First-principles data

crystal; symmetry; system; functional; remark; result
reaction W((CH3)3CN)2(N(CH3)2)2(g) + 2 SiHCl3(g) + 3 H2(g) → WSi2(s) + 2 CH3C(CH2)CH3(g) + 2 CH3NCH2(g) + 6 HCl(g) + 2 NH3(g); -; -; ωB97M(2) with measured sublimation enthalpies and rev-vdW-DF2's formation energy of the solid; the same calculation in ωB97M-V missed its lab check; change in enthalpy on reaction, ΔH, at 298 K 6.22 eV
ion-pair dissociation of gaseous IrH into Ir⁺ and H⁻ by electron impact; -; -; PBE0-D3(BJ)//ωB97X-D3(BJ); "not checked against measurements; includes a large, rough spin-orbit shift; a ground state's spin is unsure"; thermochemical onset at 0 K 11.24 eV
gas-phase dissociative ionization e⁻ + Ir(iPr-amd) → Ir + iPr-amd⁺ (rearranged) + 2 e⁻; -; iPr-amd: N,N'-diisopropylacetamidinato; ωB97M-V//ωB97X-D3(BJ); "not checked against measurements; includes a large, rough spin-orbit shift"; thermochemical onset at 0 K 8.60 eV
Hf0.5Zr0.5O2 (Pca2₁) doped with Ti at 6.25% of the cation sublattice; -; biaxially strained (-2%) (111) film, single Hf15Zr15Ti2O64 SQS, coherent polarization reversal, O-crossing path through Pbcm (cation planes traversed); DFT-PBEsol; not checked against measurements; "polarization reversal barrier 120.2 meV per formula unit; energy of the polarization-reversed state with respect to the starting state, for a fixed dopant arrangement -2.2 meV per formula unit; c-axis spontaneous polarization, half the polarization change on switching 65.4 μC/cm2"
the gas-phase dissociation Zr(MeCp)Me → ZrMe + MeCp; -; -; PBE0-D3(BJ)//ωB97X-D3(BJ); "not checked against measurements; a ground state's spin is unsure"; BDE(0 K) 4.56 eV
cubic InP; No. 216; Sn incorporated on the P sublattice (Sn(P)), 1×10²⁰ cm⁻³ of defects in the -1 charge state, neglecting phonon-carrier scattering; PBEsol (partly with r2SCAN force constants) + T-matrix and Boltzmann transport; "the same calculation in r2SCAN missed its lab check on dopants that give free carriers; the defect's scattering is probably a little low"; "mean phonon scattering rate at 0.5 THz due solely to defect-induced IFC changes 0.034 ns⁻¹; mean phonon scattering rate at 1 THz due solely to defect-induced IFC changes 1.1 ns⁻¹; mean phonon scattering rate at 1.5 THz due solely to defect-induced IFC changes 58 ns⁻¹; mean phonon scattering rate at 2 THz due solely to defect-induced IFC changes 51 ns⁻¹; mean phonon scattering rate at 3 THz due solely to defect-induced IFC changes 1.9 ns⁻¹"
gaseous RuO2(OH)⁻; -; singlet, anion of: hydroxodioxoruthenium; PBE0-D3(BJ)//ωB97X-D3(BJ); -; electronic energy of the triplet state with respect to the singlet state 0.29 eV
monoclinic ordered Sc0.125Al0.875N; No. 8; O incorporated on the N sublattice (O(N)), ordered alloy, 2a site coordinated by 3 Al and 1 Sc at an average distance of 1.92 Å; hybrid DFT (HSE06); "a lower state may be missing; a charge may not be stable; this method missed its lab check on levels"; luminescence band width at 300 K for capture of a hole by the defect with charge 0 0.74 eV
monoclinic ZrO2, space group P21/c, doped with lanthanum (12.5% of cation sites) and containing 3.12% compensating oxygen vacancies; -; film constrained in plane to the (111) net of the polar phase, biaxially strained by +2%, own lowest-energy orientation, alloy modeled by one Zr28La4O62 SQS; DFT (LDA); not checked against measurements; "short lattice constant of the pseudocubic cell 5.030 Å; intermediate edge length of the pseudocubic cell 5.128 Å; longest pseudocubic axis 5.340 Å"
disordered RuO2 layer on Ru(0001), with 3.8 OH per nm² (a model of ruthenium's native oxide); -; "reaction [C2H3O2]* + HfCl4 → Cl* + [C2H3O2]HfCl3* at a full inhibitor layer of acetic acid (bound by AcOH + OH* → C2H3O2* + H2O; 3.8 per nm²), less one molecule per cell,, 1.57 nm² surface unit cell, gas-phase pressure of 10 Pa"; transition-state theory on r2SCAN+rVV10; "not checked against measurements; one patch of a glass that a learned potential made; the product can fall back, so it assumes a further step that takes 1 s; the reference layer relaxed to a lower form; with estimated vibrations"; "lg(r_net / s⁻¹) per site, competing pathways excluded, T = 150 °C -1.3; lg(r_net / s⁻¹) per site, competing pathways excluded, T = 250 °C -1.1; lg(r_net / s⁻¹) per site, competing pathways excluded, T = 350 °C -1.4"
polar orthorhombic (Pca21) HfO2 with Pb on 3.12% of the cation sites and compensating vacancies on 1.56% of the O sites; -; stress-free, one quasi-random Hf31PbO63 cell, uniform polarization reversal with oxygen crossing the cation planes, through Pbcm; DFT (LDA); "the same calculation in r2SCAN+rVV10 missed its lab check; real films switch at far lower fields"; "E_c,int from the path's maximum slope, forward direction 17.5 MV/cm; E_c,int from the path's maximum slope, backward direction 17.4 MV/cm"
clean W(110) surface; -; "Hf atom (in C10H10Hf; bonded to 8 C, and to 4 W of the surface) of reacted HfCp2Me2 (split into C10H10Hf (on W) and 2 × CH3 (on W)), adsorbed at an areal density of 0.88/nm²"; r2SCAN+rVV10; other products may be lower; "distance from Hf to its nearest bonded C neighbour 2.44 Å; max. Hf-C bond distance 2.71 Å; shortest Hf(adsorbate)–W(surface) bond length 2.88 Å; max. Hf-W bond length (adsorbate-substrate) 3.26 Å; Δz above the uppermost heavy atom of the adsorbate-free surface 2.4 Å"
amorphous InGaZnO4 of low density (5.24 g/cm³); -; "Ga atom (neighbours O at 1.85, 1.87 and 1.89 Å; nearest metal Zn at 2.84 Å; 1.78 Å from the defect) with the most spin in its sphere at an O vacancy (charge +1; the missing O was bonded to 2 Ga and 1 Zn; nearest metals Zn at 1.8 Å, Ga at 1.8 Å, Ga at 2.8 Å, Ga at 3.7 Å and In at 3.9 Å)"; DFT (r2SCAN); "a learned potential made the glass; this form is never the stable one in HSE06"; "s contribution to the local spin moment in the PAW sphere 0.110 electrons; p spin population ρ_p inside the atom's PAW sphere 0.115 electrons; d-orbital spin population in the atom's PAW sphere 0.003 electrons"
F⁻ formation from gaseous SiHF by electron-induced ion-pair dissociation, leaving SiH⁺; -; -; r2SCAN-D4//ωB97X-D3(BJ); not checked against measurements; thermochemical onset at 0 K 10.97 eV
Si(CH3)2(OH)* fragmentation step giving Si(CH3)2* + OH* on an Mo(110) slab; -; -; optB88-vdW//rev-vdW-DF2; the same calculation in rev-vdW-DF2 missed its lab check; barrier height from the adsorbed reactant to the transition state 0.50 eV
NbAs; I41md; free-standing 1.02 nm diameter [100] nanowire, 16 atoms per repeat, as Nb8As8; DFT (r2SCAN); "not checked against measurements; partly reconstructed from the ideal cut; magnetic here, unlike the bulk, perhaps spuriously"; "E − E_bulk per atom at 0 K 0.824 eV per atom; energy relative to bulk, normalised to the nominal surface area (T = 0 K) 1.90 J/m²"